Computed values

We ran DFT (PBE) on a (11-20)-oriented rhombohedral SnCdSeTe surface (space group R3m, #160) (6.5 Å thick layer) and found that its calculated min. direct gap is 1.516 eV.
When In3Sn (space group Cmmm) is calculated with revPBE+D3, the DOS within ~0.4 eV of EF is 0.476 states/eV per atom.
We ran SCAN on orthorhombic PbTa3C2Ge2 (space group Cmm2, #35) (remark: doubtful: it includes the strain energy of another functional's geometry) and found that its E_f is 0.50 eV per atom.
We ran TPSS on a neutral N(i) center in monoclinic YSc3AlN5 (space group Cm, #8) (30-atom simulation cell) (remark: doubtful: the moment doesn't fit the electron count, so bands are partly filled on this k-mesh) and found that its M_tot per cell is 0.709 μB and its largest atomic spin magnetic moment is 0.138 μB.
When a two-dimensional structure of monoclinic In5GaSe6 (space group Cm, #8) (number of layers: 1) is calculated with rVV10, the calculated min. direct gap is 1.384 eV.
When a (110)-oriented zincblende AlP surface (7.7 Å thick layer) is calculated with rSCAN (remark: doubtful: it includes the strain energy of another functional's geometry), the surface energy γ is 1.02 J/m^2.
We ran PET-OMAD-S (machine-learned potential) on the (11-20) surface of GaAl2Sb3 (space group P3m1) (8.8 Å film) and found that its surface energy γ is 0.58 J/m^2.
We ran DFT (r2SCAN) on a neutral S vacancy in Zr2CS MAX phase (space group P63/mmc) (32-atom cell) and found that its DOS within ~0.4 eV of EF is 0.272 states/eV per atom.
When a two-dimensional structure of monoclinic NiSePS2 (space group C2, #5) (thickness of 2 layers) is calculated with PBE+D3(BJ), the DOS within ~0.2 eV of EF is 0.401 states/eV per atom, the spin polarisation near the Fermi level is -1.25 % and the largest atomic spin magnetic moment is 1.138 μB.
We ran DFT-LDA on an As(Se) center in trigonal ZrTiS3Se (space group P3m1, #156) (1-in-4 replacement) and found that its DOS within ~0.4 eV of EF is 0.353 states/eV per atom.
We ran DFT (PBEsol) on a (11-20)-oriented trigonal In2AlSb2As surface (space group P3m1, #156) (8.9 Å thick layer) and found that its surface energy γ is 0.49 J/m^2.
When orthorhombic La4N2Se3 (space group Pnnm, #58) is calculated with MACE-MPA-0 (machine-learned potential), the E_f is -1.89 eV per atom.
When the (100) surface of Ta2Nb3N5 (space group C2) (20.7 Å film) is calculated with TPSS (remark: doubtful: it includes the strain energy of another functional's geometry), the surface energy γ is 3.33 J/m^2.
When a neutral B vacancy (site 1 of 2) in BN (space group P-6m2) (48-atom cell) is calculated with SCAN, the M_tot per cell is 3 μB and the largest atomic spin magnetic moment is 0.611 μB.
In the lab, NiSi (Pnma) shows a work function of 4.82 eV. When a (100)-oriented MnP-type NiSi surface (10.3 Å thick layer) is calculated with DFT (PBE), the work function is 4.76 eV.
We ran DFT (PBEsol) on a (110)-oriented film of MnRh (thickness of about 8 Å, with substitution of the outermost Mn by Re) and found that its work function is 5.23 eV.